Computed values

With r2SCAN+rVV10, we obtain for B14H3N15Na2O4P2 (P-1) a magnetic moment per atom of 0.00 Bohr magnetons per atom.
With vdW-DF-cx, we obtain for Cu4Sn (R-3m) a magnetic moment per atom of 0.00 Bohr magnetons per atom.
With r2SCAN meta-GGA, we obtain for Be2GeN4Si (I-4) a magnetic moment per atom of 0.00 Bohr magnetons per atom.
With r2SCAN meta-GGA, we obtain for BHf4N3 (Pm-3m) a magnetic moment per atom of 0.00 Bohr magnetons per atom.
Calculations on Pu2Te5 (Cmcm) with r2SCAN+D4 (remark: the magnetic order is undecided) yield a magnetic moment per atom of 1.42 Bohr magnetons per atom.
With r2SCAN meta-GGA, we obtain for F4LuRb (Cmcm) a magnetic moment per atom of 0.00 Bohr magnetons per atom.
With r2SCAN+U, we obtain for F12GaMn2Na5 (P-1) a magnetic moment per atom of 0.00 Bohr magnetons per atom.
With optB86b-vdW, we obtain for GaPt5Zn4 (Cmmm) a magnetic moment per atom of 0.00 Bohr magnetons per atom.
With r2SCANh, we obtain for carborundum (P6_222) a magnetic moment per atom of 0.00 Bohr magnetons per atom.
With revTPSS, we obtain for AlGeMo (Fdd2) a magnetic moment per atom of 0.00 Bohr magnetons per atom.
With r2SCAN meta-GGA, we obtain for MnS2Ti (P-6m2) a magnetic moment per atom of 0.00 Bohr magnetons per atom.
With r2SCAN meta-GGA, we obtain for PSeSn2 (R-3m) a magnetic moment per atom of 0.00 Bohr magnetons per atom.
Calculations on calcium dioxide (I4/mmm) with r2SCAN meta-GGA yield a magnetic moment per atom of 0.00 Bohr magnetons per atom.
With r2SCAN meta-GGA, we obtain for dysprosium indate (R-3) (remark: 4f moments left out) a magnetic moment per atom of 0.00 Bohr magnetons per atom.
Calculations on In3KMg3Na2Pb3Se12 (P2/m) with r2SCAN meta-GGA yield a magnetic moment per atom of 0.00 Bohr magnetons per atom.
With r2SCAN+U, we obtain for α-copper(II) molybdate (P-1) (remark: the magnetic order is undecided) a magnetic moment per atom of 0.06 Bohr magnetons per atom.
With r2SCAN meta-GGA, we obtain for B2Nb2Rh (P4/mnc) a magnetic moment per atom of 0.00 Bohr magnetons per atom.
Calculations on BiSb7Zn4 (P2_1) with r2SCAN+rVV10 yield a magnetic moment per atom of 0.00 Bohr magnetons per atom.
With r2SCAN meta-GGA, we obtain for PbS2 (P-3m1) a magnetic moment per atom of 0.00 Bohr magnetons per atom.
With DFT (PBEsol), we obtain for Ta4ReSi3 (I4/mcm) a magnetic moment per atom of 0.00 Bohr magnetons per atom.
With r2SCAN+U, we obtain for O3TiZr2 (P-6) a magnetic moment per atom of 0.00 Bohr magnetons per atom.
Calculations on BeSeTeZn (R3m) with r2SCAN+rVV10 yield a magnetic moment per atom of 0.00 Bohr magnetons per atom.
Calculations on InO3Ta (Fd-3m) with r2SCAN meta-GGA yield a magnetic moment per atom of 0.00 Bohr magnetons per atom.
Calculations on AlF6NOZn (C2/m) with r2SCAN+rVV10 yield a magnetic moment per atom of 0.00 Bohr magnetons per atom.
With r2SCANh, we obtain for HI2K (Pmmn) a magnetic moment per atom of 0.00 Bohr magnetons per atom.
With r2SCAN meta-GGA, we obtain for PbSnZn10 (I4_1/amd) a magnetic moment per atom of 0.00 Bohr magnetons per atom.
With r2SCAN meta-GGA, we obtain for Cu3Po4Ta (P-43m) a magnetic moment per atom of 0.00 Bohr magnetons per atom.
With r2SCAN meta-GGA, we obtain for Ba5Co2N4 (P4/ncc) a magnetic moment per atom of 0.36 Bohr magnetons per atom.
Calculations on CaO3Tl4 (C2/m) with r2SCAN meta-GGA yield a magnetic moment per atom of 0.00 Bohr magnetons per atom.
Calculations on Ca3YCoHf5Ti5SnO28 (P1) with r2SCAN+rVV10 yield a magnetic moment per atom of 0.00 Bohr magnetons per atom.
Calculations on AsBe2P3Sn2 (C2) with r2SCAN meta-GGA yield a magnetic moment per atom of 0.00 Bohr magnetons per atom.
Calculations on As4Th3 (P4/nmm) with HSE06 hybrid DFT yield a magnetic moment per atom of 0.00 Bohr magnetons per atom.